Calculated properties

monoclinic Sb2Sn2Zn (C2/m, no. 12), (111) surface plane
functional: r²SCAN+rVV10
γ_surf: 0.61 J m-2

monoclinic Ca2HfO6Ru (Cc, no. 9), (221) surface plane
functional: r²SCAN
γ_surf: 1.48 J m-2